| formula | space group | theory | electron density of states mass [m_e] | effective density of conduction states at 300 K [per cm³] | distance to the next conduction band [eV] | hole mass [m_e] | hole density of states mass [m_e] | effective density of valence states at 300 K [per cm³] |
|---|---|---|---|---|---|---|---|---|
| Tl₂CuSbS₄ | I-4 | r2SCAN+rVV10 | 0.90 | 2.1e+19 | 1.39 | 0.90 | 1.3 | 3.8e+19 |